Task: estimate the r²SCAN+rVV10 result for a neutral Se antisite on the Co site (Se(Co)) in a sheet of CoPtSe4 (supercell size: 36 atoms, reference: pure elements).
Answer: E_form 1.22 eV

Q: What does r2SCAN give for a neutral C vacancy in a sheet of Ti2CF2 (45-atom cell, from the pure elements)?
A: The E_form is 3.35 eV.

Q: What does MS1 give for a neutral Rh antisite on the Al site (Rh(Al)) (site 1 of 3) in Rh6CuAl5 [C2/m] (supercell size: 36 atoms, reference: pure elements) (remark: doubtful: it includes the strain energy of another functional's geometry)?
A: The E_form is 3.45 eV.

Q: What does PET-OMat-S (machine-learned potential) give for the neutral Te vacancy (V(Te)) in Pb2Sn2Se3Te [Pmmm] (supercell size: 32 atoms, reference: pure elements)?
A: The E_form is 1.80 eV.

Q: What does HSE06+D3(BJ) give for a neutral Sn antisite on the Zr site (Sn(Zr)) (site 1 of 2) in Zr2TiSn2Se10 [P3m1] (supercell size: 45 atoms, reference: pure elements) (remark: doubtful: it includes the strain energy of another functional's geometry)?
A: The E_form is 3.83 eV.

Q: What does HSE06 give for a neutral Ti antisite on the Nb site (Ti(Nb)) in TiNbRu2 [P4/mmm] (supercell size: 32 atoms, reference: pure elements) (remark: doubtful: it includes the strain energy of another functional's geometry)?
A: The E_form is -1.47 eV.

Task: estimate the PET-OMat-S (machine-learned potential) result for the neutral Al vacancy (V(Al)) in ScTiCu4GaAl [P4/mmm] (supercell size: 32 atoms, reference: pure elements).
Answer: E_form 2.51 eV

Task: estimate the PBEsol result for the neutral O vacancy (V(O)) in CdFe2O4 [I4_1/amd] (supercell size: 28 atoms, reference: pure elements) (remark: doubtful: the cells may be in different spin or electronic states, so their differences needn't come from the stated change).
Answer: E_form 2.77 eV

Task: estimate the BEEF-vdW result for a neutral Se vacancy (site 1 of 3) in HfTaSe3Te [P3m1] (24-atom cell, from the pure elements) (remark: doubtful: it includes the strain energy of another functional's geometry).
Answer: E_form 3.56 eV

Task: estimate the MACE-MPA-0 (machine-learned potential) result for the neutral Se vacancy (V(Se)) (next to 2 Cd and 2 Zn) in MgCdZn2Se4 [Pmm2] (supercell size: 32 atoms, reference: pure elements).
Answer: E_form 2.97 eV

Task: estimate the PBEsol result for the neutral Ir vacancy (V(Ir)) (next to 6 La and 3 Sb) in LaIrSb [P31m] (supercell size: 27 atoms, reference: pure elements).
Answer: E_form 0.46 eV

Q: What does PBEsol give for the neutral Ta vacancy (V(Ta)) (site 2 of 2) in HfTa3C4 [Cmmm] (supercell size: 32 atoms, reference: pure elements)?
A: The E_form is 5.55 eV.

Task: estimate the PBEsol result for the neutral Mo vacancy (V(Mo)) (site 4 of 4) in Mo5Cr3N8 [Pmm2] (supercell size: 32 atoms, reference: pure elements) (remark: doubtful: the cells may be in different spin or electronic states, so their differences needn't come from the stated change).
Answer: E_form 0.64 eV

Q: What does r2SCAN give for neutral H at an interstitial site (H(i)) in CsC2O2 [C2/m] (supercell size: 40 atoms, reference: pure elements)?
A: The E_form is 1.62 eV.

Q: What does PET-OMat-S (machine-learned potential) give for a neutral B interstitial in UGa3 [Pm-3m] (32-atom cell, U-rich)?
A: The E_form is 1.38 eV.

Task: estimate the r²SCAN-L result for the neutral Ir vacancy (Vac(Ir)) (site 4 of 4) in V2Ir9Cu [P4/mmm] (supercell size: 48 atoms, reference: pure elements) (remark: doubtful: it includes the strain energy of another functional's geometry).
Answer: E_form 1.86 eV

Task: estimate the MACE-MPA-0 (machine-learned potential) result for the neutral Se vacancy (V(Se)) (next to 2 Hf and 1 Ta) in HfTaSnSe6 [Cm] (supercell size: 27 atoms, reference: pure elements) (remark: doubtful: it includes the strain energy of another functional's geometry).
Answer: E_form 2.11 eV

Task: estimate the HSE06 result for the neutral Zn vacancy (V(Zn)) in Ba3Zn2Sn2 [C2/m] (supercell size: 28 atoms, reference: pure elements) (remark: doubtful: it includes the strain energy of another functional's geometry).
Answer: E_form 0.49 eV

Q: What does HSE06 give for neutral interstitial Ba (Ba(i)) in BaAu2GeSn [P4/nmm] (supercell size: 30 atoms, reference: pure elements) (remark: doubtful: it includes the strain energy of another functional's geometry)?
A: The E_form is 2.28 eV.

Q: What does MACE-MPA-0 (machine-learned potential) give for a neutral Si antisite on the C site (Si(C)) in Ge5Si2C [Cm] (supercell size: 32 atoms, reference: pure elements)?
A: The E_form is -1.54 eV.

Task: estimate the r²SCAN+D3(BJ)-ATM result for a neutral Te antisite on the Sn site (Te(Sn)) (next to 5 Se and 1 Te) in Sn2Se3Te [Pm] (supercell size: 24 atoms, reference: pure elements).
Answer: E_form 1.19 eV

Task: estimate the optPBE-vdW result for a neutral Ti antisite on the Sb site (Ti(Sb)) in Ti10NiSnSb4 [C2] (supercell size: 32 atoms, reference: pure elements) (remark: doubtful: it includes the strain energy of another functional's geometry).
Answer: E_form 1.78 eV

Q: What does r²SCAN+rVV10 give for the neutral O vacancy (V(O)) in K3ReC4N4O2 [P-1] (supercell size: 28 atoms, reference: pure elements)?
A: The E_form is 3.86 eV.

Task: estimate the PET-OMat-S+D3(BJ) (machine-learned potential) result for the neutral Sb vacancy (V(Sb)) in Sr2SbBr [R-3m] (supercell size: 28 atoms, reference: pure elements).
Answer: E_form 3.23 eV

Q: What does HSE06 give for a neutral S antisite on the Se site (S(Se)) (site 3 of 4) in Sn2PtS2Se4 [P3m1] (supercell size: 63 atoms, reference: pure elements) (remark: doubtful: it includes the strain energy of another functional's geometry)?
A: The E_form is 0.11 eV.

Q: What does PBEsol give for a neutral Zr antisite on the Al site (Zr(Al)) in Zr3CoPtNiAl3 [P3] (supercell size: 27 atoms, reference: pure elements)?
A: The E_form is 1.61 eV.

Q: What does r2SCAN give for a neutral Al vacancy (site 2 of 4) in Ga2Al4P3As3 [Pmm2] (24-atom cell, from the pure elements)?
A: The E_form is 4.91 eV.

Task: estimate the HSE06 result for neutral C at an interstitial site (C(i)) in Ba3Sc2BiO9 [P-3m1] (supercell size: 30 atoms, reference: pure elements) (remark: doubtful: it includes the strain energy of another functional's geometry).
Answer: E_form -4.01 eV

Task: estimate the TM result for the neutral In vacancy (V(In)) (12-fold site) in YbCoIn5 [P4/mmm] (supercell size: 28 atoms, reference: pure elements) (remark: doubtful: it includes the strain energy of another functional's geometry).
Answer: E_form 1.69 eV

Task: estimate the LDA result for a neutral S vacancy (6-fold site) in Bi2Sb2S3 [R-3m] (28-atom cell, from the pure elements) (remark: doubtful: it includes the strain energy of another functional's geometry).
Answer: E_form 2.34 eV

Q: What does SCAN+rVV10 give for a neutral Pd antisite on the Ca site (Pd(Ca)) in Ca2MnPd9 [P4/mmm] (supercell size: 24 atoms, reference: pure elements) (remark: doubtful: it includes the strain energy of another functional's geometry)?
A: The E_form is 2.09 eV.

Task: estimate the rVV10 result for the neutral Se vacancy (V(Se)) (site 1 of 8) in TiSnPt2Se8 [P3m1] (supercell size: 36 atoms, reference: pure elements).
Answer: E_form 1.84 eV